Ti3GeN (space group Cmcm), neutral N vacancy, 30-atom cell, from the pure elements / PBEsol / defect formation enthalpy ΔHf: 4.69 eV
monoclinic CoCNO2H5Cl2 (space group C2/c), V_N⁰ defect, 48-atom host supercell / r2SCAN+rVV10 / mean outward relaxation of the nearest neighbours around the defect: -0.211 Å / maximum displacement of a host atom from its unrelaxed position: 1.249 Å
orthorhombic Sr2IrAuIn4 (space group Amm2), V_Au⁰ defect, vs. pure elements, 32 atoms/cell / optPBE-vdW (remark: doubtful: it includes the strain energy of another functional's geometry) / defect formation enthalpy ΔHf: 1.42 eV
HfZr2Cr2N5 (space group C2/m) / PBEsol (remark: without LO-TO splitting) / highest phonon wavenumber at q = 0 (without LO–TO splitting): 648 1/cm
trigonal Ca3AuAl3Ge2 (space group P31m), Zn_Al defect, 1 in every 9 substituted / HSE06 / DOS within ~0.4 eV of EF: 0.132 states/eV per atom
tetragonal LuSi2NbO8 (space group I-4), V_Lu⁰ defect, vs. pure elements, 60 atoms/cell / LDA (remark: doubtful: it includes the strain energy of another functional's geometry) / defect formation enthalpy ΔHf: 15.67 eV
InGaP2 (space group Cm), (010) surface, 10.0 Å film / r2SCAN+SOC (remark: doubtful: it includes the strain energy of another functional's geometry) / surface energy per unit area: 0.77 J/m2
monoclinic HfSSe (space group C2/c) / rev-vdW-DF2 / reciprocal of the direction-averaged inverse hole effective mass: 0.395 m₀
orthorhombic RbPdCuF5 (space group Imma), Pd_Cu⁰ defect, 32-atom host supercell / LDA / DOS within ~0.4 eV of EF: 0.594 states/eV per atom / total magnetization of the cell: 0.002 μ_B / largest local spin magnetic moment μ_spin: 0.001 μ_B
tetragonal CsCl2 (space group I4/mmm), (100) surface plane, t_film = 9.4 Å / HSE12s / calculated lowest direct bandgap: 3.640 eV
rhombohedral Ca2RhIn3 (space group R-3m) / optB88-vdW / DOS within ~0.4 eV of EF: 0.549 states/eV per atom
tetragonal Hf2Ir (space group I4/mmm), (100) surface plane, t_film = 4.9 Å / PBEsol / WF: 4.11 eV
tetragonal Mg4NiCu (space group P4/mcc), (101) surface plane, t_film = 6.0 Å / r2SCAN+rVV10 / surface energy per unit area: 1.21 J/m2
tetragonal CaAgF4 (space group I4_1/a) / r2SCAN / formation enthalpy: -2.69 eV per atom
monoclinic Bi6Se4S2Te3 (space group Cm) / HSE06+D3 / average distance from Se to its 3 nearest neighbors: 2.957 Å / average distance from S to its 3 nearest neighbors: 2.862 Å
GeSb2Se4 (space group Cm) / r2SCAN+rVV10 / calculated energy gap: 0.26 eV
AgInSTe (space group Cc), (010) surface, 4.3 Å film / LDA / ionization potential: 5.86 eV
trigonal PbVAsO6 (space group P312), (11-20) surface plane, t_film = 10.0 Å / LDA / ionization potential: 7.28 eV
tetragonal LaAgOSe (space group P4/nmm) / r2SCAN+D4 / formation enthalpy: -2.25 eV per atom
hexagonal PtNi3 (space group P6_3/mmc), Co_Ni defect, 1 in every 18 substituted / HSE06 (remark: doubtful: it includes the strain energy of another functional's geometry) / substitution energy E_sub: -0.10 eV
Ag5F6 (space group C2/m), (010) surface, 14.6 Å film / HISS / DOS within ~0.2 eV of EF: 0.340 states/eV per atom
tetragonal ScZrZn2 (space group P4/mmm), (110) surface plane, t_film = 11.5 Å / HSEsol+SOC / WF: 3.98 eV
monoclinic Cs2MoO2S2 (space group C2/c), (001) surface plane, t_film = 8.7 Å / PBEsol / E_vac − E_CBM: 3.09 eV
tetragonal Ag7Cu3 (space group P4/mmm), (110) surface plane, t_film = 8.1 Å / r2SCAN / surface energy per unit area: 1.15 J/m2
Pd2InSb (space group P21/c), (010) surface, 9.4 Å film / PBEsol (remark: doubtful: this method may have relaxed the cell to another structure than the given one) / DOS within ~0.2 eV of EF: 0.464 states/eV per atom
trigonal Ti2N (space group P-3m1) / r2SCAN / a: 2.992 Å / length of lattice vector c: 4.779 Å
VPd2Au2 (space group I4/mmm), neutral V-on-Au antisite, 25-atom cell / PBEsol / DOS within ~0.4 eV of EF: 0.857 states/eV per atom / spin polarisation in the vicinity of the Fermi level: 11.18 % / total magnetization of the cell: 1.885 μ_B / largest local spin magnetic moment μ_spin: 1.882 μ_B
hexagonal TlInSb4 (space group P6/mmm), In_Tl⁰ defect, 36-atom host supercell / r2SCAN (remark: doubtful) / DOS within ~0.4 eV of EF: 0.435 states/eV per atom
orthorhombic K2AgSb (space group Cmcm), Se_Sb defect, doped with 8.33% selenium / r2SCAN / a: 10.44 Å / b-axis lattice constant: 8.316 Å / length of lattice vector c: 6.255 Å / mean dopant-site bond length (CN = 2): 2.630 Å / change in average atomic volume: -0.963 %
triclinic Cu4Ge2Te5Se (space group P1) / MACE-MPA-0 (machine-learned potential) / atomic volume: 26.9 Å³ per atom
Au2In (space group I4/mmm), Ni substituting for Au, 1 in 18 / PBEsol / substitution energy E_sub: 0.49 eV
rhombohedral In3Ga5As8 (space group R3m) / r2SCAN / a: 4.124 Å / length of lattice vector c: 81.11 Å